Calculated properties

According to DFT-r2SCAN, AgVF6(100) (C2/m) (7.8 Å film) (remark: doubtful: it includes the strain energy of another functional's geometry) has a γ_surf of 0.13 J m-2.
At the mTASK level, Mn2VPO7 (Cm) shows a maximum local spin moment of 4.667 μ_B.
At the r2SCAN+SOC level, As substituting for P (site 5 of 5) in InGa2B2P5 (R3m) (1 in 15) (remark: doubtful: it includes the strain energy of another functional's geometry) shows a substitution energy of 0.60 eV.
According to DFT-HSE06, Sn replacing Al (SnAl) (8-fold site) in NbRh2Al3 (P4/mmm) (1 in 12) has a substitution energy of 2.35 eV.
At the MACE-MPA-0+D3(BJ) (machine-learned potential) level, Ba substituting for Zr in ZrO2 (Pca21) (1 in 16) shows a substitution energy of 7.31 eV.
According to BEEF-vdW, Mg2ZrIr3 (Cmmm) has a calculated bandgap of 0.00 eV.
At the PET-OMat-S (machine-learned potential) level, Pd4Ni5 (I4/mmm) shows an atomic volume of 12.9 A^3/atom.
According to DFT-PBEsol, Mo replacing Hf (MoHf) in MgHfBi (I4/mmm) (1 in 10) has an electronic DOS in a window of about ±0.4 eV centered on the Fermi energy of 0.445 states/eV per atom.
According to DFT-HSE06, the (100) surface of MgPd7Sb2As2 (C2/m) (8.1 Å film) has a calculated bandgap of 0.00 eV.
According to DFT-r2SCAN, LaPd4In2 (I4/mmm) has an electronic DOS in a window of about ±0.4 eV centered on the Fermi energy of 0.407 states/eV per atom.
According to DFT-r2SCAN, rocksalt AgCl(001) (16.3 Å film) has an average nearest-neighbor distance ⟨d_NN⟩ of 2.750 Å, a slab thickness between the outermost nuclei of 14.04 Å and a min. internuclear distance of 2.714 Å.
According to rMGGAC, the (110) surface of Cr4Al (I4/m) (4.5 Å film) (remark: doubtful) has a calculated bandgap of 0.00 eV.
At the DFT-HSE06 level, Na4InBr5(100) (I4/m) (14.4 Å film) shows a valence band maximum below the vacuum level of 4.60 eV.
According to OFR2, Hf8CN7 (P2/m) has an electronic DOS in a window of about ±0.4 eV centered on the Fermi energy of 0.227 states/eV per atom.
According to DFT-r2SCAN, Ta4FePt (P4/mcc) has a length of lattice vector a of 6.207 Å, a c of 5.144 Å, a crystal density of 16.33 g cm⁻³, an average nearest-neighbor distance ⟨d_NN⟩ of 2.569 Å and a min. internuclear distance of 2.569 Å.
At the DFT-r2SCAN level, Pt replacing Ni (PtNi) in γ-Ni2SiO4 (1 in 8) shows a substitution energy of 4.37 eV.
According to DFT-PBEsol, Al replacing Fe (AlFe) (next to 8 Fe and 4 Mn) in Mn3Fe3Pt2Ni2 (P4mm) (8.33% Al) has a length of lattice vector a of 2.714 Å, a c of 16.73 Å, a mean distance between the dopant and its 12 nearest neighbours of 2.570 Å and a change in cell volume per atom of 0.748 %.
At the vdW-DF-cx level, TlAlPo2 (I4/mcm) shows an elastic stiffness coefficient c44 of 18.88 GPa, a Voigt-Reuss-Hill Poisson ratio ν_VRH of 0.263, a v_L (polycrystal) of 2.427 km s⁻¹, a v_t (polycrystal) of 1.377 km s⁻¹ and a Debye temperature derived from elastic moduli of 142.6 K.
At the BEEF-vdW level, S replacing Se (SSe) (site 6 of 6) in InGa3TeSe3 (P1) (1 in 12) shows a calculated largest energy gap near the Fermi level of 0.283 eV and a calculated energy gap between occupied and unoccupied states of 0.283 eV.
At the r2SCAN+D3(BJ) level, BaGa2Ge2 (P-3m1) shows an electronic DOS in a window of about ±0.4 eV centered on the Fermi energy of 0.205 states/eV per atom.
At the DFT-r2SCAN level, MgGdIn (P-62m) shows a maximum local spin moment of 6.840 μ_B.
According to DFT-PBEsol, HgGa2Se2 (C2/m) has an atomic volume of 26.3 A^3/atom.
According to DFT-r2SCAN, Sn substituting for Mg in MgMnP (P4/nmm) (1 in 8) has a substitution energy of 2.22 eV.
At the DFT (LDA) level, Sc replacing Nb (ScNb) in 1T-NbSe2 (11.1% Sc) shows an electronic DOS in a window of about ±0.4 eV centered on the Fermi energy of 0.533 states/eV per atom.
According to HISS, LiBeAs (P63mc) has a calculated bandgap of 2.21 eV.
At the DFT-HSE06 level, ScZrP2 (R-3m) shows an electronic DOS in a window of about ±0.2 eV centered on the Fermi energy of 0.330 states/eV per atom and a Fermi velocity averaged over the Fermi surface of 7.319 10⁵ m/s.
At the DFT-r2SCAN level, Mg3RuPd2In2Ge (Amm2) shows an atomic volume of 17.6 A^3/atom.
According to SOGGA, Ce2Cu2O2TeS (Imma) has a maximum local spin moment of 0.892 μ_B.
At the GAM level, B replacing C (BC) (next to 3 Hf and 3 Zr) in Hf3ZrC2N2 (R3m) (1 in 8) shows a substitution energy of 0.26 eV.
According to DFT-HSE06, Ni2CuSb(110) (Fm-3m) (8.3 Å film) (remark: doubtful: it includes the strain energy of another functional's geometry) has a γ_surf of 1.15 J m-2.
At the optB88-vdW level, the (11-20) surface of BaSrPt2Ga2 (P-3m1) (6.5 Å film) (remark: doubtful: it includes the strain energy of another functional's geometry) shows a γ_surf of 0.93 J m-2.
According to r2SCAN+rVV10, BaCaO2(010) (Pnma) (3.7 Å film) has an electron affinity (EA) of 0.88 eV.